First-principles data

When monoclinic ordered Hf0.5Zr0.5SSe [Pm] is calculated with PBE+D3(BJ), the mean distance from Se to its 3 nearest neighbours is 2.679 Å.